Compound, Space group, System, Method, Superconducting critical temperature T_c at a hole concentration of 0.05 per atom [K], Superconducting critical temperature T_c at a hole doping of 0.05 per atom (anisotropic theory) [K], "λ_ep (hole-doped, 0.05 h⁺/atom)", ω_log at 0.05 holes/atom [meV]
CuCdGaS3, C2221, "carriers: holes, per-atom: 0.05", PBEsol, 0.0, 0.0, 0.15, 13.8